Calculated properties

rev-vdW-DF2//r2SCAN+rVV10 predicts that the reaction [C6H6N]* + HfCp2Cl2 → Cl* + [C6H6N]Hf(C5H5)2Cl* (HfCp2Cl2 = dichlorobis(cyclopentadienyl)hafnium) at a full inhibitor layer of aniline (bound by aniline → C6H6N* + ½ H2; 1.9 per nm²) on bare (0001) face of ruthenium (1.57 nm² cell) (remark: not checked against measurements) has a transition-state energy (relative to the separated reactants) of -0.51 eV, an activation barrier (from the adsorbed state) of 0.31 eV and a reaction energy (from the separated reactants to the adsorbed products) of -1.13 eV. optB88-vdW//r2SCAN+rVV10 gives the reaction N-H* + MoCl5 → N-MoCl4* + HCl at a full inhibitor layer of 1,2,4-triazole (bound by triazole + NH2* → C2H2N3* + NH3; 3.4 per nm²) on amorphous Si3N4, surface groups: 4.3 NH2/nm² + 4.3 NH/nm² (1.16 nm² cell) (remark: not checked against measurements; its edge-sharing tetrahedra may be unusually reactive; one patch of a glass that a learned potential made; the slab has a lower form) a transition-state energy (relative to the separated reactants) of 1.35 eV, an activation barrier (from the adsorbed state) of 2.92 eV, a shift of the transition-state energy by the inhibitor (inhibited less uninhibited surface, each at its best site) of 2.37 eV, a reaction energy (from the separated reactants to the adsorbed products) of 0.34 eV and a reaction energy (from the separated reactants to the separated products) of 0.02 eV. rev-vdW-DF2//r2SCAN+rVV10 gives the reaction Mo(CO)6 → Mo(CO)5* + CO* at a full inhibitor layer of trimethoxy(propyl)silane (bound by Si(nPr)(OMe)3 → SiC5H13O2* + CH2O* + ½ H2; 2.0 per nm²), less one molecule per cell, on bare (110) face of tungsten (1.48 nm² cell) (remark: not checked against measurements; from a constrained structure, not a true saddle; the reference layer relaxed to a lower form) a transition-state energy (relative to the separated reactants) of -4.10 eV and a shift of the transition-state energy by the inhibitor (inhibited less uninhibited surface, each at its best site) of 0.74 eV. HSE06-D3(BJ)//r2SCAN+rVV10 predicts that the reaction O-[C2H6ClSi]* + MoCl5 → O-MoCl4* + [C2H6ClSi]Cl at a full inhibitor layer of dichlorodimethylsilane (bound by SiMe2Cl2 + H* → SiC2H6Cl* + HCl; 2.8 per nm²) on amorphous SiO2 with 4.1 OH per 100 Å² of surface (1.45 nm² cell) (remark: not checked against measurements; an unconfirmed saddle; one patch of a glass that a learned potential made; the slab has a lower form) has a transition-state energy (relative to the separated reactants) of 2.00 eV and an activation barrier (from the adsorbed state) of 2.66 eV. ωB97M-V//r2SCAN+rVV10 gives the reaction O-H* + Hf(NMe2)4 → O-Hf(NMe2)3* + HNMe2 (Hf(NMe2)4 = tetrakis(dimethylamido)hafnium) at a full inhibitor layer of trimethoxy(phenyl)silane (bound by SiPh(OMe)3 + H* → SiC8H11O2* + CH4O; 2.5 per nm²) on amorphous HfO2 with 6.7 OH per nm² (1.19 nm² cell) (remark: not checked against measurements; from a constrained structure, not a true saddle; one patch of a glass that a learned potential made) a transition-state energy (relative to the separated reactants) of 3.35 eV, an activation barrier (from the adsorbed state) of 4.34 eV and a shift of the transition-state energy by the inhibitor (inhibited less uninhibited surface, each at its best site) of 5.48 eV. rev-vdW-DF2//r2SCAN+rVV10 gives the reaction AlMe3 → AlMe2* + Me* (AlMe3 = trimethylaluminium) at a full inhibitor layer of (dimethylamino)trimethylsilane (bound by SiMe3(NMe2) + H* → SiC3H9* + C2H7N; 2.7 per nm²), less one molecule per cell, on amorphous Al2O3 with 7.2 OH per 100 Å² of surface (1.11 nm² cell) (remark: not checked against measurements; from a constrained structure, not a true saddle; one patch of a glass that a learned potential made; the slab has a lower form) a transition-state energy (relative to the separated reactants) of 0.41 eV, an activation barrier (from the adsorbed state) of 1.99 eV and a shift of the transition-state energy by the inhibitor (inhibited less uninhibited surface, each at its best site) of 1.45 eV. optB88-vdW//r2SCAN+rVV10 gives the reaction MoO2Cl2 → MoO2Cl* + Cl* at a full inhibitor layer of butylphosphonic acid (bound by BuPO3H2 → PC4H10O3* + ½ H2; 5.9 per nm²), less one molecule per cell, on bare (110) face of molybdenum (1.54 nm² cell) (remark: not checked against measurements; the reference layer relaxed to a lower form; the top may be a constrained point on the way into the layer) a transition-state energy (relative to the separated reactants) of 0.66 eV.